Computed values

1. tetragonal Al2Cu (space group I4/mcm), random substitution of aluminum by silicon, mean over directions with stationary atoms, defect-to-lattice-site ratio 6.2:100, or 9% of the aluminum positions: PBEsol + Kubo-Greenwood residual resistivity ρ_0 7.6 μΩ cm, residual electrical resistivity normalized by defect concentration 1.2 μΩ cm per % of sites
2. α-AlF3(01-12) at its sixfold site, reaction Al* + 3 F* + 2 Zn(C2H5)2(g) → Al vacancy + AlF(C2H5)2(g) + 2 ZnF(C2H5)(g) at a top Al atom (originally bonded to 6 F), 1.92 nm² cell: RPBE//r²SCAN+rVV10 (remark: r2SCAN+rVV10 missed its lab check on which materials etch) overall reaction energy per atom removed 4.55 eV
3. ferroelectric orthorhombic HfO2, nearest-neighbor C_O–F_O pair, charge +2, spin 1/2, on the O site with 3 Hf at a mean 2.10 Å and the O site with 3 Hf at a mean 2.10 Å, about C1 symmetry, nucleus: O with 3 Hf at 2.04 to 2.12 Å, 2.71 Å from the atom with the most spin: DD-PBE0 on HSE06 geometries (remark: the electron may be partly the host's own) ¹⁷O isotropic hyperfine coupling constant -7.20 MHz, uniaxial hyperfine constant b of the oxygen-17 nucleus (A∥ = a + 2b) -3.23 MHz, ¹⁷O NQCC 1.85 MHz, integrated spin magnetization in the atom's Voronoi volume 0.023 electrons
4. amorphous Ga-Zn oxide (Ga:Zn = 1:2), O atom (bonded to 3 Zn; 3.10 Å from the defect) at an O vacancy (charge 0; the missing O was bonded to 1 Ga and 3 Zn; nearest metals Zn at 1.4 Å, Zn at 1.8 Å, Zn at 1.8 Å, Ga at 3.2 Å and Zn at 3.2 Å): HSE06 on r²SCAN geometries (remark: such values missed their lab check; a learned potential made the glass; includes a lasting rearrangement of the glass) ¹⁷O quadrupole coupling constant (C_Q) 4.98 MHz
5. substrate-free ZrO2 film with a thickness of 4 cation layers, cut parallel to the (110) plane of the polar Pca21 crystal, c as the polar axis, unpassivated: r²SCAN+rVV10 (remark: not checked against measurements; it may have no barrier to the lower form; only metastable) γ_surf (mean of both faces) 1.8 J/m2, E − E(bulk monoclinic P21/c) 1080.5 meV per cation, energy relative to the most stable structure found for this film 43 meV per cation, magnitude of the vacuum potential step across the slab 0.00 eV
6. low-cristobalite SiO2(101) (single-silanol coverage: 4.9 nm⁻²), band of the bend of OH bonded to Al and Si (one mode per cell) at the reacting site before the step Al-O-H* + HfCl4 → Al-O-HfCl3* + HCl (earlier: AlMe3 monomer binds at O-H and loses Me as CH4, then H2O replaces the grafted group's Me with OH, releasing CH4 (twice)), 1.6 nm² per periodic cell: r²SCAN+rVV10 (remark: not checked against measurements) IR band intensity per simulation cell (electric field along the surface normal) 230 km/mol
7. Si substituting for Ni at the coincidence interface of Si-terminated NiSi2(111) with N-terminated TiN(111), one antisite atom per 0.88 nm², matched at 7:12 surface cells, rotated by 10.9°, TiN strained by -2.8% and -2.8%: RPBE (remark: the same calculation in r2SCAN missed its lab check; an idealized interface, with no sites tried inside the TiN; the conductor would break within itself first; the fracture surfaces are metastable) negative of the Rice–Wang embrittling potency for an antisite atom on the NiSi2 fracture surface -1.32 eV
8. rutile SnO2 (space group P42/mnm), N on O's site next to Zn on Sn's site, charge +2, C1 symmetry: HSE06 at r²SCAN's lattice average distance between the defect N atom and 2 neighboring O atoms 1.352 Å
9. 4H-CSi, Cd_Si, 4H polytype, charge +1, spin 3/2, on the hexagonal site of Si, about C3v symmetry, nucleus: Si with 4 C at 1.86 to 1.88 Å, 1.86 Å from the atom with the most spin, mean of 3 alike, the higher in isotropic coupling's size of 2 such: HSE06 integrated spin magnetization in the atom's Voronoi volume 0.007 electrons, spin-up minus spin-down s occupation in the atom's PAW sphere -0.003 electrons, p-orbital spin population in the atom's PAW sphere -0.004 electrons, integrated d spin density inside the atomic PAW sphere 0.009 electrons
10. hexagonal MoP (space group P-6m2), Ir_i: optB86b-vdW on r²SCAN geometries (remark: not checked against measurements) E_sol(Ir) vs. bulk Ir 5.51 eV
11. zinc-blende AsGa, nearest-neighbor Sn_Ga–Vac_Ga pair, charge 0, spin 1, about Cs symmetry, nucleus: As with 3 Ga at 2.44 to 2.46 Å, with the most spin: DD-PBE0 on HSE06 geometries (remark: probably depends on the cell's size; the isotropic part lacks core polarization) ⁷⁵As isotropic hfcc 137 MHz, ⁷⁵As anisotropic hyperfine constant b (A∥ = a + 2b) 51.3 MHz
12. zinc-blende GeSi, nearest-neighbor H_i–O_i pair, ordered alloy, total magnetic moment 0 μB for q = +1 and 1 μB for q = 0, metastable configuration for q = 0: DD-r²SCAN (remark: one charge is never the lowest (negative U); depends on the cell's size; such values missed their lab check) reorganisation energy λ for q = +1, starting at the q = 0 equilibrium geometry 0.04 eV, Huang–Rhys factor S for relaxation in charge state +1 from the geometry of charge state 0 2.0, effective phonon energy at charge +1, +1/0 configuration coordinate 18 meV, reorganisation energy λ for q = 0, starting at the q = +1 equilibrium geometry 0.02 eV, Huang–Rhys factor S for relaxation in charge state 0 from the geometry of charge state +1 1.5, effective phonon energy at charge 0, +1/0 configuration coordinate 12 meV
13. hexagonal Ti (space group P6_3/mmc), Ti-site Si at the energy barrier top for 1/3[-12-10] shear on (10-10): r2SCAN (remark: not checked against measurements; this method probably overstates the magnetism) E_seg at the site nearest the fault plane, negative for binding 0.434 eV, segregation energy at the lowest-energy site near the fault (negative = bound) -0.178 eV
14. amorphous Ga-Zn-O with Ga:Zn = 1:1, O atom (bonded to 1 Ga and 2 Zn; 4.00 Å from the defect) at interstitial H (charge -1; as a hydroxyl; nearest metals Zn at 2.4 Å, Zn at 2.4 Å, Zn at 2.5 Å, Zn at 2.6 Å and Ga at 2.7 Å): r2SCAN (remark: such values missed their lab check; a learned potential made the glass; metals trap two of the electrons; includes a lasting rearrangement of the glass) ¹⁷O quadrupole coupling constant (C_Q) 4.77 MHz, η (EFG) 0.37
15. wurtzite AlN (space group P63mc), Ca on Al's site next to Ge on Al's site, charge -1, spin 1/2, about C1 symmetry, nucleus: N with 3 Al at 1.87 to 1.89 Å and 1 Ge at 2.01 Å, 2.01 Å from the atom with the most spin: HSE06 (remark: this charge is never the stable one) p-orbital spin population in the atom's PAW sphere 0.067 electrons
16. O dangling bond (backed by two Al) with F in place of the O near the interface of amorphous Al2O3 on monolayer WSe2, 1.3 Å into the a-Al2O3 from interface 1: HSE06+D3(BJ) (remark: one site in one model; the defect moves or rebonds away from this site; not checked against measurements) passivation reaction energy (negative if exothermic) exchanging atoms with F2 molecules and O2 molecules (Fermi level at mid-gap of monolayer WSe2) -0.88 eV
17. amorphous-phase InGaZnO4, Zn atom (neighbours O at 1.86, 1.97 and 2.12 Å; H at 1.78 Å; nearest metal In at 3.02 Å; 1.78 Å from the defect) at an O vacancy holding one H (charge 0; as H on metal; the missing O was bonded to 1 In, 1 Ga and 2 Zn; nearest metals Ga at 2.0 Å, Zn at 2.2 Å, In at 2.3 Å, Zn at 2.4 Å and In at 3.5 Å): r2SCAN (remark: not checked against measurements; a learned potential made the glass; it may ionize in a larger cell; the isotropic part lacks core polarization; this form is never the stable one in HSE06) isotropic HFCC of ⁶⁷Zn 12.7 MHz, ⁶⁷Zn hyperfine tensor eigenvalue closest to zero 11.1 MHz, intermediate-magnitude ⁶⁷Zn A-tensor principal component 11.6 MHz, largest-magnitude principal value of the ⁶⁷Zn hyperfine tensor 15.4 MHz
18. single Zn adatom on TiN(111) with 1 ML of O occupying the sites of the next N layer: transition-state theory on rev-vdW-DF2 (remark: the same calculation in r2SCAN+rVV10 missed its lab check on barriers; the search for paths was incomplete; a saddle lies slightly off the traced path; an idealized termination; the prefactor is assumed, and may be tenfold off; only a scale, as the barrier is under 3 kT) per-path rate constant for hopping in the lowest-barrier direction at 25 °C 4.2e+12 s⁻¹, per-path rate constant for hopping in the lowest-barrier direction at 100 °C 5.7e+12 s⁻¹, per-path rate constant for hopping in the lowest-barrier direction at 250 °C 8.7e+12 s⁻¹, per-path rate constant for hopping in the lowest-barrier direction at 400 °C 1.2e+13 s⁻¹
19. splitting of MoO2(OH)-OMoO2OH (model cluster for MoO3) at its Mo–O bond by aqueous HF with two etchant molecules taking part, 1 M pre-complexed etchant, +3 explicit H2O, new metal-ligand bond forms first: ωB97M-V/SMD//B3LYP-D4 (remark: this method missed its lab check; includes the metal's uptake of water; the metal may hold too few waters; forms with a further bridge, which can be much lower, were left out) free energy of the pre-reaction complex with respect to the isolated reactants at 25 °C 8.5 kJ mol⁻¹, activation free energy from the separated reactants to the first transition state (Mo–F bond formation) at 25 °C 18.1 kJ mol⁻¹, G_rel of the 1st intermediate (intact bond, new metal-bound group other than H2O, T = 25 °C, referenced to separated reactants) -14.5 kJ mol⁻¹, free energy at 25 °C of the third activated complex (cleavage of the Mo-O bond) with the separated reactants taken as zero -1.4 kJ mol⁻¹
20. SiO2 on 4H-SiC(1-100), O atom (bonded to 1 C at 1.47 Å and 1 Si at 1.65 Å with an angle of 128°; 5.0 Å from the defect's centre; 1.2 Å into the amorphous SiO2 from the interface) at an O vacancy (charge 0; 0.3 Å into the amorphous SiO2 from the interface) in a stack: PBEsol ΔSCF on HSE06 geometries (remark: atoms' shifts narrowly missed their lab check; one small model of the interface) O 1s BE shift vs. the same atom without the defect 0.03 eV, O 1s initial-state shift referenced to the same atom without the defect 0.04 eV, O 1s ΔBE, final-state part (with defect minus without, same atom) -0.01 eV
21. non-crystalline In–Ga–Zn oxide with [In]:[Ga]:[Zn] = 10:1:1, In atom (neighbours O at 2.06, 2.07, 2.12, 2.16 and 2.17 Å; nearest metal In at 3.14 Å; 4.66 Å from the defect) at an O vacancy holding one H (charge 0; as H on metal; the missing O was bonded to 3 In and 1 Ga; nearest metals Ga at 1.8 Å, In at 2.3 Å, In at 2.5 Å, In at 2.8 Å and In at 3.5 Å): LAK on r²SCAN geometries (remark: not checked against measurements; a learned potential made the glass; it may ionize in a larger cell; the isotropic part lacks core polarization; this form is never the stable one in HSE06) ¹¹⁵In Fermi contact hyperfine coupling 89.0 MHz, ¹¹⁵In A-tensor principal value (smallest by absolute value) 84.0 MHz, intermediate-magnitude principal value of the ¹¹⁵In hyperfine tensor 85.0 MHz, principal hyperfine parameter A_ii of ¹¹⁵In (largest in magnitude) 98.0 MHz
22. amorphous In-Ga-O with In:Ga = 1:2, O atom (bonded to 3 In and 1 Ga; 2.78 Å from the defect) at an O vacancy holding one H (charge -1; as H on metal; the missing O was bonded to 1 In and 2 Ga; nearest metals Ga at 1.5 Å, In at 1.6 Å, Ga at 2.3 Å, Ga at 3.3 Å and In at 3.4 Å): r2SCAN (remark: not checked against measurements; a learned potential made the glass; metals trap two of the electrons, and in HSE06 such forms are almost never as stable as charge +1; without the cell's charged background, about 0.2 eV higher per unit of positive charge; with the core hole its sign may differ) initial-state O 1s binding energy relative to the average for oxygen in the defect-free film 0.39 eV, initial-state O 1s core-level binding energy shift relative to the same atom in the defect-free structure 0.21 eV
23. zinc-blende GaSb (space group F-43m), nearest-neighbor Si_Sb–Vac_Sb pair, charge 0, C1 symmetry, atom: the defect's Si, with 4 Ga as neighbours: r2SCAN largest wavenumber from the one-atom partial Hessian (rest of the lattice frozen) 338 cm⁻¹, ν̃_E (intermediate-stiffness axis, all other atoms fixed) 327 cm⁻¹, ν̃_E (softest axis, all other atoms fixed) 284 cm⁻¹
24. Ge–N bond cleavage in GeF3-NH2 (a cluster model of an oxidized germanium nitride surface) by HF2⁻ in aqueous solution, microsolvated by 3 additional waters, etchant at 1 mol L⁻¹, second alternative to the lowest-energy path found, associative mechanism: r²SCAN-D4/SMD//B3LYP-D4 (remark: this method missed its lab check; rough, as a constrained structure stands in for a saddle) Gibbs energy of activation at 25 °C taken as the largest increase from the reactants or any preceding minimum 88.0 kJ mol⁻¹